Task: estimate the LDA result for LaYO3 (P3m1, trigonal).
Answer: formation enthalpy -3.81 eV per atom

Q: What does MACE-MPA-0 (machine-learned potential) give for tetragonal Nb4N3 (ε_biax = +1% in the (001) plane)?
A: The atomic volume is 12.2 Å³/atom.

Task: estimate the MACE-MPA-0 (machine-learned potential) result for HfCoNi2Si4 (Pm, monoclinic) (+1% [100] uniaxial strain).
Answer: atomic volume 13.2 Å³/atom

Task: estimate the PBE+D3(BJ) result for Ge2S2SeTe (P3m1, trigonal).
Answer: formation enthalpy -0.17 eV per atom

Q: What does PW91 give for PtPdAuCd (P2/m) (+1.5% biaxial strain in the (001) plane)?
A: The calculated electronic band gap is 0.00 eV.

Q: What does vdW-DF-C09 give for SnNF (F-43m, cubic) (remark: doubtful)?
A: The GH is 67.82 GPa, the aggregate Young's modulus Y (VRH) is 175.1 GPa, the single-crystal elastic constant C11 is 322.2 GPa, the single-crystal elastic constant C12 is 48.55 GPa, the single-crystal elastic constant C44 is 40.64 GPa and the VRH Poisson's ratio is 0.291.

Q: What does rev-vdW-DF2 give for CuGaO2 (Cmc21, orthorhombic) ((010) biaxial strain, ε∥ = +4.5%, ε⊥ = 0)?
A: The mean density of states in a window of roughly ±0.2 eV centred on EF is 0.381 states/eV per atom, the E_strain is 18.29 meV per atom and the mean biaxial stress (tension positive) is 4.547 GPa.

Q: What does PET-MAD-S 1.6+D3(BJ) (machine-learned potential) give for InGaAlSb3 (P3m1, trigonal)?
A: The single-crystal elastic constant C44 is 20.82 GPa, the VRH Poisson's ratio is 0.288, the estimated Vickers hardness (empirical correlation) is 3.600 GPa, the vL (polycrystal) is 3.919 km s⁻¹, the polycrystalline transverse sound velocity is 2.138 km s⁻¹ and the Debye characteristic temperature from elastic data is 226.9 K.